First-principles data

Q: What does PET-OMAD-S (machine-learned potential) give for the point defect Sc_Sb× in CoSbSc4 (No. 15) (24-atom cell, from the pure elements)?
A: The E_form is 3.06 eV.

Q: What does TM give for the point defect V_O× (site 1 of 12) in Al5CdGa5O16 (No. 8) (27-atom cell, from the pure elements) (remark: doubtful: it includes the strain energy of another functional's geometry)?
A: The E_form is 3.72 eV.

Task: estimate the DFT-r2SCAN result for the point defect V_Pd× (6-fold site) in Ag2Ca3Pd7 (No. 12) (36-atom cell, from the pure elements).
Answer: E_form 1.66 eV

Task: estimate the MACE-MPA-0 (machine-learned potential) result for the point defect V_Pt× (site 2 of 4) in Pt9TaY2 (No. 123) (24-atom cell, from the pure elements).
Answer: E_form 1.44 eV

Task: estimate the PET-OMat-S (machine-learned potential) result for the point defect Pd_Y× in Al5PdY3 (No. 157) (27-atom cell, from the pure elements).
Answer: E_form 1.22 eV

Q: What does rev-vdW-DF2 give for the point defect Ta_Al× in AlIrTa (No. 189) (27-atom cell, from the pure elements) (remark: doubtful: it includes the strain energy of another functional's geometry)?
A: The E_form is 1.55 eV.

Q: What does SCAN+rVV10 give for the point defect V_Bi× in Bi2Pd9Pt (No. 123) (24-atom cell, from the pure elements) (remark: doubtful: it includes the strain energy of another functional's geometry)?
A: The E_form is 2.78 eV.

Q: What does PET-MAD-S 1.6 (machine-learned potential) give for a neutral Mo vacancy (site 2 of 3) in Ta2Mo3CrC6 (P3m1) (48-atom cell, from the pure elements)?
A: The E_form is 5.39 eV.

Q: What does optB88-vdW give for the point defect In_Al× in AlIn3P2Sb2 (No. 42) (32-atom cell, from the pure elements) (remark: doubtful: it includes the strain energy of another functional's geometry)?
A: The E_form is 0.90 eV.

Q: What does DFT-r2SCAN give for the point defect V_La× in LaRuSn (No. 12) (36-atom cell, from the pure elements)?
A: The E_form is 4.44 eV.

Task: estimate the OFR2 result for the point defect V_Ir× in IrMg2Si2 (No. 127) (40-atom cell, from the pure elements) (remark: doubtful: it includes the strain energy of another functional's geometry).
Answer: E_form 3.95 eV

Q: What does BLYP give for the point defect V_Mg× in Mg2Sn4Sr (No. 2) (28-atom cell, from the pure elements) (remark: doubtful: it includes the strain energy of another functional's geometry)?
A: The E_form is 0.11 eV.